Calculations on the (001) face of CrB-type strontium monosilicide (film thickness 12.1 Å) with GGA-PBEsol (remark: doubtful: it includes the strain energy of another functional's geometry) yield a surface energy γ of 0.72 J/m². Calculations on CuAgCr$_2$Ti$_2$S$_8$ (Imm2, no. 44) with r²SCAN yield a formation energy per atom of -1.10 eV per atom.